compound & space group & case & method & remark & result \\
\hline
HfCo3B2 & P6/mmm & (11-21) surface & RPBE & on (11−21), next to Co and Hf & E$_a$(N$_2$(g) dissociative adsorption, RPBE) 0.39 eV \\
MnFe5Al2 & P-4m2 & (112) surface & RPBE & on (112), next to Fe and Mn & E$_a$(N$_2$(g) dissociative adsorption, RPBE) 0.42 eV; RPBE activation energy for N$_2$* dissociation 0.84 eV; RPBE energy of the N$_2$ dissociation transition state relative to the gas-phase molecule and clean surface 0.42 eV; DFT-RPBE energy of side-by-side N$_2$ dissociation products -0.98 eV \\
Mo2P & Pnnm & (421) surface & RPBE & on (421), nearest to Mo & E$_a$(N$_2$(g) dissociative adsorption, RPBE) 0.09 eV \\
Bi1 Li3 Sr2 & #166 & (11$\bar{2}$0) surface plane & RPBE & on (11−20), next to Li and Sr & E$_a$(N$_2$(g) dissociative adsorption, RPBE) 0.05 eV; RPBE activation energy for N$_2$* dissociation 1.07 eV; DFT-RPBE energy of side-by-side N$_2$ dissociation products -1.91 eV \\
La2Ir2Al & C2/c & (11-1) surface & RPBE & on (11−1), nearest to Ir and La & E$_a$(N$_2$(g) dissociative adsorption, RPBE) 0.43 eV; RPBE activation energy for N$_2$* dissociation 1.13 eV; RPBE energy of the N$_2$ dissociation transition state relative to the gas-phase molecule and clean surface 0.43 eV \\
Bi1 Ru4 Zr3 & #166 & (0001) surface plane & RPBE & on the Ru side of (0001), nearest to Ru & E$_a$(N$_2$(g) dissociative adsorption, RPBE) 0.01 eV \\
La2RhCu2 & Cmcm & (010) surface & RPBE & on (010), next to La and Rh & E$_a$(N$_2$(g) dissociative adsorption, RPBE) 0.94 eV; DFT-RPBE energy of side-by-side N$_2$ dissociation products -0.47 eV \\
Ni1 Sc1 Si1 & #62 & (101) surface plane & RPBE & on (101), next to Sc and Si & E$_a$(N$_2$(g) dissociative adsorption, RPBE) 1.04 eV; RPBE activation energy for N$_2$* dissociation 1.37 eV; RPBE energy of the N$_2$ dissociation transition state relative to the gas-phase molecule and clean surface 1.04 eV \\
La4 Te3 Zn1 & #221 & (100) surface plane & RPBE & on the La2ZnTe side of (100), next to La and Zn & E$_a$(N$_2$(g) dissociative adsorption, RPBE) 0.31 eV; RPBE activation energy for N$_2$* dissociation 0.67 eV; DFT-RPBE energy of side-by-side N$_2$ dissociation products -1.82 eV \\
Co2 Ni1 Sc2 Si1 & #63 & (112) surface plane & RPBE & on (112), with the saddle 0.03 eV below the gas & E$_a$(N$_2$(g) dissociative adsorption, RPBE) 0.00 eV \\
Zr2AgH3 & P4/nmm & (001) surface & RPBE & on (001), nearest to Ag & E$_a$(N$_2$(g) dissociative adsorption, RPBE) 1.99 eV \\
LaOsAl2 & Cmcm & (010) surface & RPBE & on (010), next to Al, La and Os & E$_a$(N$_2$(g) dissociative adsorption, RPBE) 0.60 eV; RPBE activation energy for N$_2$* dissociation 1.26 eV; RPBE energy of the N$_2$ dissociation transition state relative to the gas-phase molecule and clean surface 0.60 eV; DFT-RPBE energy of side-by-side N$_2$ dissociation products -0.98 eV \\